ordered Cd0.2Hg0.8S0.4Se0.6 (space group R3m, no. 160) by PET-OMAD-S (machine-learned potential) → stiffness matrix element C44 12.18 GPa, Poisson's ratio (Hill) 0.376, speed of sound (longitudinal, polycrystalline) 3.119 km/s, speed of sound (shear waves, polycrystal) 1.392 km/s, ΘD (elastic) 155.4 K
Tl2CdPbBr6 (space group R3, no. 146) by SevenNet-l3i5 (machine-learned potential) → stiffness matrix element C44 5.55 GPa, Poisson's ratio (Hill) 0.424, speed of sound (longitudinal, polycrystalline) 2.130 km/s, speed of sound (shear waves, polycrystal) 0.775 km/s, ΘD (elastic) 78.55 K
ordered In0.25Ga0.75P0.75Sb0.25 (space group R3m, no. 160) by GFN1-xTB (tight binding) → stiffness matrix element C44 26.86 GPa, Poisson's ratio (Hill) 0.318, HV (empirical estimate) 4.228 GPa, speed of sound (longitudinal, polycrystalline) 4.785 km/s, speed of sound (shear waves, polycrystal) 2.471 km/s, ΘD (elastic) 284.1 K
Ti2Nb2CN3 (space group P4mm, no. 99) by PET-OMAD-S (machine-learned potential) → stiffness matrix element C44 128.5 GPa, Poisson's ratio (Hill) 0.259, speed of sound (longitudinal, polycrystalline) 8.453 km/s, speed of sound (shear waves, polycrystal) 4.821 km/s, ΘD (elastic) 737.7 K
NiAg2 (space group I4/mmm, no. 139) by PET-OMat-S (machine-learned potential) → stiffness matrix element C44 58.49 GPa, Poisson's ratio (Hill) 0.355, speed of sound (longitudinal, polycrystalline) 4.021 km/s, speed of sound (shear waves, polycrystal) 1.906 km/s, ΘD (elastic) 257.2 K
NiCuIn4 (space group P4/mmm, no. 123) by SevenNet-0 (machine-learned potential) → stiffness matrix element C44 17.98 GPa, Poisson's ratio (Hill) 0.384, speed of sound (longitudinal, polycrystalline) 3.509 km/s, speed of sound (shear waves, polycrystal) 1.522 km/s, ΘD (elastic) 186.0 K
In4AlN2P3 (space group R3m) by SevenNet-l3i5 (machine-learned potential) → stiffness matrix element C44 24.89 GPa, Poisson's ratio (Hill) 0.333, HV (empirical estimate) 4.441 GPa, speed of sound (longitudinal, polycrystalline) 4.900 km/s, speed of sound (shear waves, polycrystal) 2.453 km/s, ΘD (elastic) 298.7 K
Ta3Nb2Au (space group P4/mmm, no. 123) by SevenNet-l3i5 (machine-learned potential) (remark: doubtful: it relaxed to a cell whose proportions differ from the given one's by over 8%) → stiffness matrix element C44 39.02 GPa, Poisson's ratio (Hill) 0.421, speed of sound (longitudinal, polycrystalline) 4.060 km/s, speed of sound (shear waves, polycrystal) 1.503 km/s, ΘD (elastic) 192.7 K